Simulation summary

[GGA-PBE] GeBi2SeTe3 (Imm2): ρ_calc = 6.560 g/cm³, average distance from each atom to its closest neighbor = 2.842 Å, cell parameter a = 6.064 Å, unit-cell parameter b = 6.225 Å, lattice parameter c = 12.77 Å, Bi-site bond distance averaged over the first neighbor shell = 3.084 Å